Calculated properties

In the lab, Sb2S3 (Pnma) shows a pressure slope of the gap of -70 meV/GPa and a bulk modulus of 26.9 GPa. At the r2SCAN+rVV10 level, Sb2S3 (antimony trisulfide) in C2/m shows a slope of Eg versus pressure of -177 meV/GPa, a theoretical hydrostatic deformation potential of the gap (dE_g/dlnV) of 2.79 eV, a theoretical aV (lowest direct gap) of 2.81 eV and a B of 15.8 GPa.